Crystal, Space group, Case, Theory, Result
AgInAl4Te8, C2, -, strained cells' stresses (r2SCAN+rVV10), AMSET input longitudinal modulus 58 GPa
Al₉Co₂, P2₁/c, -, r2SCAN, net spin moment 0.0 μB/atom
YLu₃O₆, Ia3̄, -, HSE06, ΔHf -3.7 eV/atom
LiB6C8N6, Pmm2, -, optB86b-vdW, volume 9 Å3/atom
Sc₃AsSe₃, I4₁32, temperature: 300, "Boltzmann equation in PET-MAD, on a structure that the potential relaxed and DFT didn't", "off-diagonal fraction κOD/κL at room temperature (phonon Boltzmann transport, MLFF) 8.78 %; relative contribution of four-phonon processes to the scattering of heat-carrying modes at room temperature, from the Boltzmann transport equation with a machine-learned potential 4.6 %; phonon mean free path at 50% cumulative lattice thermal conductivity at room temperature (BTE, machine-learning potential) 69.6 nm; a-axis lattice thermal conductivity at room temperature (BTE, machine-learned potential) 5.16 W/(m K); κL along b at room temperature (BTE, MLIP) 5.16 W/(m K); lattice thermal conductivity κL in the c direction at room temperature from the phonon BTE with a machine learning interatomic potential 5.16 W/(m K)"
beta-brass (CuZn), Pm-3m, -, "phonons alone in PBEsol, at 300 K", electron MFP at room temperature 17.0 nm
Al₂ZnCsAs₃, P4₂/mmc, -, HSE06, calculated Eg (direct) 1.21 eV
SiC₄, Pn3̄m, "temperature: 900, bands: hse06, carriers: holes, doping: 19", "AMSET without the carriers' screening of phonons (r2SCAN's bands fitted to HSE06's, with spin-orbit coupling)", "thermoelectric power from AMSET for 10¹⁹ holes/cm³ at 900 K 600 μV K⁻¹; peak thermoelectric power factor (PF) for holes calculated with AMSET at 900 K 6.9 μW/(cm K²); peak thermoelectric power factor (PF) for holes along the most favorable axis calculated with AMSET at 900 K 6.9 μW/(cm K²); ratio of the maximum p-type power factor along the best axis to the worst-axis power factor at the same carrier concentration (AMSET, 900 K) 1.0; maximum p-type thermoelectric figure of merit at 900 K (assumed κL) 0.52"